First-principles data

We ran DFT-r2SCAN on ScIr2B2 (space group P31, no. 144) and found that its Fermi velocity (RMS average) is 1.81 10⁵ m/s. We ran DFT-r2SCAN on Y3Os2Ge3 (space group Cmcm, no. 63) and found that its Fermi velocity (RMS average) is 3.03 10⁵ m/s. When SrNi2P2 (space group I4/mmm, no. 139) is calculated with DFT-r2SCAN, the Fermi velocity (RMS average) is 5.12 10⁵ m/s. When SrN (space group C2/m, no. 12) is calculated with DFT-r2SCAN, the Fermi velocity (RMS average) is 2.26 10⁵ m/s and the maximum-to-median ratio of the three plasma frequency components, calculated with r2SCAN is 1.6. We ran DFT-r2SCAN on La3Cd2C (space group P4132) and found that its Fermi velocity (RMS average) is 2.32 10⁵ m/s. We ran DFT-r2SCAN on L12 MnNi3 and found that its Fermi velocity (RMS average) is 5.79 10⁵ m/s and its ωp↑² − ωp↓² (↑ majority spin, ↓ minority spin) is 19.4 eV². We ran DFT-r2SCAN on LiW3O9 (space group P4/mmm) and found that its Fermi velocity (RMS average) is 7.48 10⁵ m/s. When LaThPd2P2 (space group P-3m1, no. 164) is calculated with DFT-r2SCAN, the Fermi velocity (RMS average) is 2.85 10⁵ m/s. When KWO3 (space group Pm-3m) is calculated with DFT-r2SCAN, the Fermi velocity (RMS average) is 8.18 10⁵ m/s. When Mn3CuAu (space group P4/nmm, no. 129) is calculated with DFT-r2SCAN, the Fermi velocity (RMS average) is 5.71 10⁵ m/s. We ran DFT-r2SCAN on Ru2VGa (space group P4/mmm, no. 123) and found that its Fermi velocity (RMS average) is 2.69 10⁵ m/s. We ran DFT-r2SCAN on CsPb7 (space group R-3m, no. 166) and found that its Fermi velocity (RMS average) is 5.64 10⁵ m/s and its ωp,mid/ωp,min is 5.0. When Rh2Sn (space group Pnma, no. 62) is calculated with DFT-r2SCAN, the Fermi velocity (RMS average) is 3.12 10⁵ m/s. When La2Rh3Cd4O2 (space group I4/mmm, no. 139) is calculated with DFT-r2SCAN, the Fermi velocity (RMS average) is 3.27 10⁵ m/s and the ωp,mid/ωp,min is 2.6. When Y2Ni2Al (space group Immm, no. 71) is calculated with DFT-r2SCAN, the Fermi velocity (RMS average) is 4.29 10⁵ m/s. We ran DFT-r2SCAN on C15 YIr2 and found that its Fermi velocity (RMS average) is 2.80 10⁵ m/s. We ran DFT-r2SCAN on SnNbS2 (space group P63/mmc, no. 194) and found that its Fermi velocity (RMS average) is 7.52 10⁵ m/s and its ωp,mid/ωp,min is 2.3. We ran DFT-r2SCAN on ScMn2B4 (space group Immm) and found that its Fermi velocity (RMS average) is 3.23 10⁵ m/s and its ωp↑² − ωp↓² (↑ majority spin, ↓ minority spin) is 0.0 eV². We ran DFT-r2SCAN on Ba5Sn3 (space group I4/mcm) and found that its Fermi velocity (RMS average) is 2.33 10⁵ m/s and its ωp,mid/ωp,min is 1.7. When Y3Sc2Si3 (space group P63/mcm, no. 193) is calculated with DFT-r2SCAN, the Fermi velocity (RMS average) is 2.23 10⁵ m/s. We ran DFT-r2SCAN on HfNiSi (space group Pnma, no. 62) and found that its Fermi velocity (RMS average) is 2.59 10⁵ m/s. When TiFeSn (space group F-43m) is calculated with DFT-r2SCAN, the Fermi velocity (RMS average) is 4.11 10⁵ m/s and the ωp↑² − ωp↓² (↑ majority spin, ↓ minority spin) is 0.2 eV². When Ni3InPbS2 (space group R-3m) is calculated with DFT-r2SCAN, the Fermi velocity (RMS average) is 4.13 10⁵ m/s and the ωp,mid/ωp,min is 1.8. We ran DFT-r2SCAN on MnPdCuSn (space group R-3m, no. 166) and found that its Fermi velocity (RMS average) is 7.64 10⁵ m/s and its ωp↑² − ωp↓² (↑ majority spin, ↓ minority spin) is 19.2 eV². We ran DFT-r2SCAN on Ca2La3Ge3 (space group P63/mcm, no. 193) and found that its Fermi velocity (RMS average) is 3.42 10⁵ m/s. We ran DFT-r2SCAN on Zr3Ru2Rh4B6 (space group P1, no. 1) and found that its Fermi velocity (RMS average) is 1.48 10⁵ m/s. We ran DFT-r2SCAN on ZrTiNi2P2 (space group P21/m, no. 11) and found that its Fermi velocity (RMS average) is 2.23 10⁵ m/s. When ThMn2SiC (space group Cmcm) is calculated with DFT-r2SCAN, the Fermi velocity (RMS average) is 1.72 10⁵ m/s and the ωp↑² − ωp↓² (↑ majority spin, ↓ minority spin) is 0.0 eV². We ran DFT-r2SCAN on Zr2CuSi4 (space group Cmcm, no. 63) and found that its Fermi velocity (RMS average) is 5.17 10⁵ m/s. We ran DFT-r2SCAN on Ba3Sr2Ge3 (space group I-42m, no. 121) and found that its Fermi velocity (RMS average) is 3.77 10⁵ m/s. When Ti3O4 (space group I4/mmm) is calculated with DFT-r2SCAN, the Fermi velocity (RMS average) is 6.77 10⁵ m/s. We ran DFT-r2SCAN on Bi3S4 (space group P21/m, no. 11) and found that its Fermi velocity (RMS average) is 7.63 10⁵ m/s and its ωp,mid/ωp,min is 3.6.